Ne + Xe system (two neutral atoms in free space), lowest electronic state found, relative to the separated-atom limit | scalar-relativistic LDA (remark: the same calculation in r2SCAN missed its lab check on noble gases' repulsion below 80 eV) | interaction potential at an internuclear distance of 1.8 Å 5.656 eV | interaction potential at an internuclear distance of 2 Å 2.841 eV | interaction potential at an internuclear distance of 2.2 Å 1.352 eV | interaction potential at an internuclear distance of 2.4 Å 0.599 eV | interaction potential at an internuclear distance of 2.6 Å 0.236 eV | interaction potential at an internuclear distance of 2.8 Å 0.071 eV
clean (100) surface of silicon with buckled dimers in a p(2×2) arrangement, one impact of a neutral 25 eV Ar atom, incident along the normal, aimed at a point 0.1 Å from the middle of the widest gap between the top atoms, on a line that passes 2.00 Å from Si 1.4 Å below the top and 0.10 Å from Si 2.7 Å below the top, slab at 0 K, at the moment of the greatest force on the projectile | r²SCAN (remark: not checked against measurements; one trajectory, not a mean) | potential energy relative to the slab at rest and the projectile at infinity 13.47 eV
non-crystalline In-Zn oxide of metal composition In:Zn = 1:5, In atom (bonded to 5 O; 2.97 Å from the defect) at interstitial H (charge -1; as H on metal; nearest metals Zn at 1.7 Å, Zn at 1.7 Å, In at 2.7 Å, In at 3.0 Å and Zn at 3.0 Å) | LAK on r²SCAN geometries (remark: such values missed their lab check, which had only other elements; a learned potential made the glass; usually not the lowest form at this charge) | ¹¹⁵In C_Q 242 MHz
the product complex of the gas-phase silylation Rh(CH2CHCH2)3 + SiH4 → Rh(CH2CHCH2)2(SiH3) + CH3CHCH2, singlet | ωB97X-D3(BJ) | interatomic distance R(Rh-C) for the bond cleaved during the reaction 2.20 Å | Mayer bond order of the Rh–C bond broken in the reaction 1.11 | interatomic distance R(H-Si) for the bond cleaved during the reaction 2.84 Å | Mayer bond order of the H–Si bond broken in the reaction 0.00 | Rh-Si internuclear distance for the bond formed in going from reactants to products 2.33 Å | Mayer bond order of the Rh–Si bond formed in the reaction 0.82